Simulation summary

crystal, space group, system, method, density of states within about 0.2 eV of the Fermi energy [states/eV per atom], maximum local spin moment [Bohr magnetons], E_strain [meV/atom], mean in-plane stress σ_∥ (positive = tensile) [GPa]
orthorhombic chromium manganese telluride (CrMnTe₂), "Pnnm, #58", "+1.5% (001) biaxial strain, out-of-plane dimension fixed", DFT-LDA, 0.778, 3.050, 3.142, 1.982